clean W(110) surface, reaction MoF6 → MoF6* (between the inhibitors) at a full inhibitor layer of ethanol (bound by EtOH → C2H5O* + ½ H2; 6.7 per nm²), 1.48 nm² cell | rev-vdW-DF2//r²SCAN+rVV10 (remark: not checked against measurements) | ΔE<sub>rxn</sub> (separated reactants → adsorbed products) -1.27 eV
amorphous HfO2 with 6.7 OH per nm², reaction O-H* + Hf(NMe2)4 → O-Hf(NMe2)3* + HNMe2 (Hf(NMe2)4 = tetrakis(dimethylamido)hafnium) at a full inhibitor layer of (3-aminopropyl)triethoxysilane (bound by APTES + H* → SiC7H18NO2* + C2H6O; 1.7 per nm²), 1.19 nm² cell | r²SCAN+rVV10 (remark: not checked against measurements; one patch of a glass that a learned potential made) | ΔE<sub>rxn</sub> (separated reactants → adsorbed products) -0.05 eV
TiN(100) (clean surface), reaction [C4H10N]* + MoO2Cl2 → Cl* + [C4H10N]MoO2Cl* at a full inhibitor layer of butylamine (bound by BuNH2 → C4H10N* + ½ H2; 5.6 per nm²), less one molecule per cell,, 1.78 nm² cell | r²SCAN+rVV10 (remark: not checked against measurements; in the adsorbed product the ligand only bridges to the surface) | ΔE<sub>rxn</sub> (separated reactants → adsorbed products) -4.79 eV
amorphous MoO<sub>3</sub> with 4.1 × 10¹⁴ OH/cm² (model of Mo native oxide), reaction O-[C4H12NSi]* + Hf(NMe2)4 → O-Hf(NMe2)3* + [C4H12NSi]NMe2 (Hf(NMe2)4 = tetrakis(dimethylamido)hafnium) at a full inhibitor layer of bis(dimethylamino)dimethylsilane (bound by SiMe2(NMe2)2 + H* → SiC4H12N* + C2H7N; 2.0 per nm²), 1.46 nm² cell | r²SCAN+rVV10 (remark: not checked against measurements; a structure isn't fully relaxed; one patch of a glass that a learned potential made) | ΔE<sub>rxn</sub> (separated reactants → adsorbed products) -1.45 eV